When a Zr atom (bonded to 5 O at 2.06 to 2.33 Å and 2 N at 2.09 to 2.73 Å; bonded to the added N; 2.7 Å into the amorphous ZrO2 from the electrode's outer plane) at N on O's site (2.0 Å into the amorphous ZrO2 from the electrode's outer plane) in a stack of a-ZrO2 between two TiN(001) contacts (5.2 extra O/nm²) is calculated with r²SCAN ΔSCF (remark: atoms' shifts narrowly missed their lab check; one small model of the interface; the oxide's binding energies are probably too high), the Zr 3d BE shift vs. ZrF4(g) (solid from E_F, gas from E_vac) is -9.39 eV.